DFT results

otherwise H-covered Ge(001)-2×1, with its top layer of Si, reaction Cl* + H* → HCl(g) (recombinative desorption) with one atom from each of two neighbouring top atoms that aren't dimerised (SiH-Cl and SiH-H), 2.56 nm² cell
functional: HSE06-D3(BJ)//r2SCAN+rVV10
remark: r2SCAN+rVV10 missed its lab check on barriers; a lower path may exist
ΔE‡: 2.20 eV
barrier for the back reaction of the adsorbed products: 1.35 eV

the gas-phase ligand exchange WF6 + SiH2Cl2 → WClF5 + SiH2ClF
functional: CCSD(T)//ωB97X-D3(BJ)
remark: not checked against measurements
H(products) − H(reactants) at 298 K: -10.2 kJ/mol

porous organosilicate glass (SiCOH) with two methyl groups to three Si (modelled as Si27C18O45H54), one CO2 molecule, at one cell's lowest site, centred 2.64 Å from the nearest atom of the undisturbed glass, closest contact O to H 2.58 Å
functional: r2SCAN on r2SCAN+rVV10 geometries
remark: not checked against measurements; the glass is a bond-switching model
incorporation energy E$_{inc}$ (free-gas reference, negative means bound): -0.18 eV

gaseous Nb(CF3)Cl4
functional: PBE0-D3(BJ)
central-atom-to-ligand Nb-C distance: 2.264 Å
smallest Nb-Cl interatomic distance, central atom to ligand: 2.248 Å
longest Nb–Cl distance from central atom to ligand: 2.283 Å
IAO atomic charge at the Nb centre: 1.23 e
QTAIM atomic charge q(Nb) at the central atom: 2.34 e

second intermediate in the aqueous cleavage of the Si-Si bond of SiH(SiH3)(OH)-SiH3 (a cluster model of silicon) by F⁻, 3 further explicit waters, etchant at 1 mol/L, associative path; at this point: with the bond broken and a new group on the center
functional: B3LYP-D4/C-PCM
Si–Si_LG distance (LG: leaving group): 4.109 Å
new Si–F bond length: 1.648 Å
new bond–leaving group bond angle: 110 °

β-Si3N4 (P63/m), O on N's site, charge +1, on the N site with 3 Si at 1.73 Å, atom: Si with 3 N at 1.71 Å and 1 O at 1.80 Å, 1.8 Å from the defect
functional: r2SCAN ΔSCF
remark: such values missed their lab check; the frozen core may make Si's shifts 10 to 20% too large
ΔE$_B$(Si 2p) relative to the perfect crystal: 1.35 eV
initial-state contribution to the Si 2p core-level shift relative to the perfect crystal: 1.30 eV
final-state term of the Si 2p CLS (referenced to the defect-free bulk): 0.05 eV

Si dangling bond back-bonded to one Ge, one O and one Si near the interface of HfO$_2$/SiO$_2$ on Si$_{0.75}$Ge$_{0.25}$(001) pseudomorphically strained to Si, 0.6 Å into the Si0.75Ge0.25 from interface 1, the upper (001) face of Si0.75Ge0.25 against SiO2, total charge 0, reaction: Si-F + H2O → Si-OH + HF
functional: HISS
remark: one path at one site in one model; the molecule starts bonded to another atom; not checked against measurements
initial-state energy relative to the isolated neutral passivated site and gas-phase H$_2$O: -1.59 eV

ferroelectric LiTaO$_3$, Cl interstitial defect
functional: r2SCAN with HSE06 band edges
remark: a lower state may be missing; a further charge may be stable
most positive thermodynamically stable charge state: 5 e
minimum stable charge q$_{min}$: -1 e

the gas-phase reaction Pb(NEtMe)2 → Pb(NEtMe) + NEtMe
functional: a collision-limit estimate on CCSD(T)//PBE0-D3(BJ)
remark: not checked against measurements
log10 of the upper limit to the high-pressure-limit rate constant (s⁻¹) at 200 °C: -1.5
log10 of the upper limit to the high-pressure-limit rate constant (s⁻¹) at 300 °C: 2.3
log10 of the upper limit to the high-pressure-limit rate constant (s⁻¹) at 400 °C: 4.9

wurtzite Al$_{0.67}$Sc$_{0.33}$N doped with 16.7% Ga on the cation sites, film orientation (0001), biaxial strain -2%, one Al$_{24}$Sc$_{16}$Ga$_8$N$_{48}$ SQS, switching path: uniform, via layered hexagonal
functional: r2SCAN
spontaneous polarization P$_s$ (half the switched charge along c): 124.8 μC/cm2

gas-phase dissociation As(OEt) → As + OEt
functional: B2GP-PLYP-D3(BJ)//ωB97X-D3(BJ)
remark: not checked against measurements; a structure keeps a stray imaginary mode
bond dissociation energy (BDE) at 0 K: 2.74 eV

PdSi (Pnma), Pd on Si's site paired with one Si vacancy
functional: r2SCAN
remark: not checked against measurements; a lower path may exist
migration volume ΔV$_m$ along [001]: -2.1 Å³
effective attempt frequency from the Vineyard formula, c direction: 500 THz
magnitude of the imaginary frequency at the saddle point along c: 1.4 THz

adsorbate-free Ir (111) facet, C atom (in C14H17Ru; bonded to 2 H and C, and to Ir of the surface) of the adsorbed product of the step Ru(EtCp)2 → C14H17Ru* + H* (Ru(EtCp)2 dissociates at a C-H bond of an ethyl's CH3), surface coverage 0.98 nm⁻²
functional: r2SCAN ΔSCF on r2SCAN+rVV10 geometries
remark: not checked against measurements; the product may have lower forms
core-level C 1s binding-energy shift (relative to C bonded to 2 H and 2 C in gaseous Ru(EtCp)2, after adding the adsorbate-free surface's work function): -1.77 eV
initial-state part of the C 1s shift (relative to C bonded to 2 H and 2 C in gaseous Ru(EtCp)2, after adding the adsorbate-free surface's work function): 1.25 eV
final-state (screening) part of the C 1s shift (relative to C bonded to 2 H and 2 C in gaseous Ru(EtCp)2, after adding the adsorbate-free surface's work function): -3.02 eV

reaction Cu(cod)* → Cu(cyclo[CH2CH2CHCHCH2CHCHCH])* + H* on Cu(111), cod: 1,5-cyclooctadiene
functional: optB88-vdW//rev-vdW-DF2
remark: the same calculation in rev-vdW-DF2 missed its lab check; the barrier may be too low, as DFT didn't follow the whole path
energy barrier for the surface reaction from the adsorbed initial state: 1.41 eV

Si(111) covered by 1 ML H (one per top Si atom), etch step (*Si)GeH2Cl → *SiCl + GeH2(g) (GeH2 leaving), cell area 1.15 nm²
functional: RPBE//r2SCAN+rVV10
remark: r2SCAN+rVV10 missed its lab check on desorption
energy change of reaction through to fully separated products: 1.39 eV

CoAl (Pm-3m), C interstitial defect, P_CH$_4$ = P_H$_2$ = 1 bar, solid solution only, compounds not considered
functional: RPBE on rescaled r2SCAN geometries
remark: not checked against measurements; run without spin, though r2SCAN would give the crystal moments
log10 of the carbon solubility (atoms per host atom) at 100 °C: -53.9
log10 of the carbon solubility (atoms per host atom) at 400 °C: -27.5
log10 of the carbon solubility (atoms per host atom) at 800 °C: -15.1

the aqueous oxidation of the Si-Si bond of Si(OSiH3)3-SiH3 (a cluster model of silicon under its native oxide) by H2O2, 3 further explicit waters, etchant at 1 mol/L, an alternative to the lowest path found, multistep oxidation
functional: ωB97M-V/SMD//B3LYP-D4
remark: this method missed its lab check
Gibbs energy of activation at 25 °C taken as the largest increase from the reactants or any preceding minimum: 123.6 kJ/mol

ZnInGaO4 (R3m), vacancy on O's site, ordered model, (1 Zn + 3 In)-coordinated O site, neutral, 1e20 defects/cm³, averaged over directions
functional: r2SCAN + T-matrix and Boltzmann transport
remark: this method missed its lab check; the real, disordered material conducts heat much less well; a lower structure may have been missed; this charge state may not be the stable one
κ$_L$ (300 K, boundary MFP 20 nm): 5.00 W/(m K)
κ$_L$ (300 K, boundary MFP 100 nm): 7.82 W/(m K)
κ$_L$ (300 K, boundary MFP 1000 nm): 11.8 W/(m K)

the gas-phase reaction Ga(vinyl)Cl2 → GaHCl2 + C2H2
functional: transition-state theory on ωB97M(2)//PBE0-D3(BJ)
remark: not checked against measurements
common logarithm of the unimolecular rate coefficient in the high-pressure limit (s⁻¹), 200 °C: -15.2
common logarithm of the unimolecular rate coefficient in the high-pressure limit (s⁻¹), 300 °C: -10.2
common logarithm of the unimolecular rate coefficient in the high-pressure limit (s⁻¹), 400 °C: -6.6

gaseous GeF4(thf)⁻, doublet, in loosely held pieces, anion of: tetrafluoro(tetrahydrofuran)germanium
functional: ωB97X-D3(BJ)
smallest Ge–F separation: 1.772 Å
Ge–O distance: 5.219 Å

Si$_2$Cl$_6$* → SiCl$_2$SiCl$_3$* + Cl* step on the Si-terminated PtSi(011) slab (axes b < a < c)
functional: optB88-vdW//rev-vdW-DF2
remark: not checked against measurements
Δ$_r$E for separately adsorbed species: -1.50 eV

PO adsorbed on Mo(110)
functional: rev-vdW-DF2
shortest adsorbate-to-substrate O–Mo bond distance: 2.07 Å
shortest adsorbate-to-substrate P–Mo bond distance: 2.41 Å
O-P bond length of the adsorbed species: 1.77 Å

SiC (P6$_3$mc), 4H, biaxial tension, ε$_{xx}$ = ε$_{yy}$, σ$_{zz}$ = 0, z ⊥ (0001)
functional: r2SCAN
ρv² of the softest acoustic branch as q → 0 (ε$_{biaxial}$ = 16%): 72.5 GPa

Zn in place of Ti at the (011) twin boundary in C54-phase TiSi$_2$, 0.88 at./nm² of solute, a < b < c
functional: RPBE
remark: not checked against measurements
E$_{seg}$ at the most stable site vs. the same site type in bulk TiSi$_2$ (negative if bound): -0.59 eV

gas-phase dissociative electron attachment e⁻ + LaH(vinyl)2 → LaH(vinyl)⁻ + C2H3
functional: r2SCAN-D4//ωB97X-D3(BJ)
remark: not checked against measurements
thermodynamic energy threshold E$_{thr}$ at 0 K: 2.47 eV

α-cristobalite SiO$_2$(101) with OSiMe3 and OH coverages of 2.4 and 2.4 nm⁻², C atom (in a molecule with no bond to the surface; bonded to O and 2 C; one of 2 alike) of intact adsorbed acetylacetone (enol), surface coverage 0.61 nm⁻²
functional: r2SCAN on r2SCAN+rVV10 geometries
remark: one of several forms of this termination; at best metastable, as a reacted form is lower
Bader atomic charge q(C) in the electronic ground state: 0.79 e
C Bader charge (core-hole state, incl. hole charge): -0.32 e
number of electrons gained by the adsorbate on core-hole formation from Bader analysis, which overestimates the charge transfer: 0.09
range of initial-state C 1s core-level shifts among like atoms (max − min): 0.20 eV

OH-terminated amorphous HfO$_2$ (6.7 OH nm⁻²), reaction OH* + imidazole → N2C3H3* + H2O, surface cell area 1.19 nm², p = 10 Pa
functional: transition-state theory on HSE06-D3(BJ)//r2SCAN+rVV10
remark: r2SCAN+rVV10 missed its lab check on sticking probabilities; one patch of a glass that a learned potential made; with estimated vibrations
log10(k/s⁻¹) from the adsorbed state at 250 °C: 7.2

reaction Ru(CH3)Cp(CO)2* → RuCp(CO)2* + CH3* on Ru(0001)
functional: optB88-vdW//rev-vdW-DF2
remark: the same calculation in rev-vdW-DF2 missed its lab check; it probably has a faster way to split
energy barrier for the surface reaction from the adsorbed initial state: 0.44 eV
TS energy vs. gas-phase reactant: -2.20 eV

electron-impact cracking of ZnFI gas to ZnF⁺ + I + 2e⁻
functional: B2GP-PLYP-D3(BJ)//ωB97X-D3(BJ)
remark: not checked against measurements
thermodynamic energy threshold E$_{thr}$ at 0 K: 12.64 eV

polar orthorhombic (Pca21) Hf0.5Zr0.5O2 with La on 6.25% of the cation sites, Al on 6.25% of the cation sites and compensating vacancies on 3.12% of the O sites, stress-free, one quasi-random Hf14Zr14La2Al2O62 cell, uniform polarization reversal with the polar and spacer layers swapping roles
functional: HSE06 on r2SCAN+rVV10 geometries
remark: not checked against measurements; the polar phase is strongly distorted; includes an atom's hop to another site
ΔE$_{sw}$ (switching barrier): 16.7 meV per formula unit

Pca2₁ ZrO$_2$ with 3.12% Sr on cation sites, compensated by vacancies on 1.56% of O sites, (001) epitaxial film, -3% biaxial strain, alloy modeled by one Zr$_{31}$SrO$_{63}$ SQS
functional: r2SCAN+rVV10
effective number of nearest neighbors of Sr: 6.2
mean bond length of strontium atoms: 2.424 Å
effective number of nearest neighbors of Zr: 6.7
mean bond length of zirconium atoms: 2.120 Å
effective number of nearest neighbors of O: 3.4
mean bond length of oxygen atoms: 2.120 Å

2H-WSe$_2$ (P6$_3$/mmc), Cl replacing Se
functional: r2SCAN+rVV10
remark: this charge state isn't settled
nearest-neighbour Cl–W distance, charge state 0: 2.50 Å
distance of the Cl atom from the lattice site, charge 0: 0.08 Å